Calculated properties

| crystal | symmetry | system | method | result |
|---|---|---|---|---|
| La2SnO5 | Pnma | (001) surface, ending in O over O and Sn | r²SCAN | outer atoms move out from slab middle (O) -0.21 Å |
| LaCuMgSe3 | P21/m | (101) surface, ending in Se over Mg | r²SCAN | outer atoms move out from slab middle (Se) -0.05 Å |
| Ba4GaO | P21/m | (101) surface, ending in Ba over Ba and Ga | r²SCAN | outer atoms move out from slab middle (Ba) 0.10 Å |
| face-centered cubic Sm | - | (110) slab, top layer half a plane of Sm, then Sm | r²SCAN | outer atoms move out from slab middle (Sm) -0.36 Å |
| antiperovskite OSnYb3 | - | (110) slab, top layer half a plane of Yb, then YbSnO | r²SCAN | outer atoms move out from slab middle (Yb) -0.06 Å |
| SeZr3 | P42/n | (100) slab, top layer Zr, then Se | r²SCAN | outer atoms move out from slab middle (Zr) -0.27 Å |
| NdPd2Si2 | I4/mmm | (001) slab, top layer half a plane of Nd, then Si | r²SCAN | outer atoms move out from slab middle (Nd) -0.26 Å |
| AlB2-type TiU2 | - | (10-11) slab, top layer U, then Ti | r²SCAN | outer atoms move out from slab middle (U) -0.11 Å |
| O15Sr5Ta4 | P-3c1 | (0001) slab, top layer Sr, then 3 O | r²SCAN | outer atoms move out from slab middle (Sr) -0.37 Å |
| YCuOTe | P4/nmm | (001) surface, ending in half a plane of Cu over Te | r²SCAN | outer atoms move out from slab middle (Cu) -1.25 Å |
| AsF7Pb | P-1 | (101) slab, top layer F, then Pb and F | r²SCAN+rVV10 | outer atoms move out from slab middle (F) 0.13 Å |
| Co2Ga2Ge | P-3m1 | (01-11) slab, top layer Ga, then Co | r²SCAN | outer atoms move out from slab middle (Ga) -0.16 Å |